Calculated properties

We ran r²SCAN on Ti₃VC₂Sb₂ in P3m1, #156 and found that its volume is 14.5 A^3/atom.

We ran r²SCAN on AgCrTiS₄ in Imma, #74 and found that its volume is 19.2 A^3/atom.

We ran r²SCAN on TiCrGe in P-62m, #189 and found that its volume is 15.1 A^3/atom.

When BaHgGeS₄ in Ama2, #40 is calculated with PBE, the volume is 27.8 A^3/atom.

We ran r²SCAN on Pd3TlH in Pm-3m and found that its volume is 13.7 A^3/atom.

When RbRuBr3 in Pm-3m (no spin) is calculated with r2SCAN+rVV10, the volume is 27.0 A^3/atom.

We ran r²SCAN on Y₂Pt₃Si in Cmce, #64 and found that its volume is 19.2 A^3/atom.

We ran PBE on Sc₃IrC in Pm-3m, #221 and found that its volume is 17.2 A^3/atom.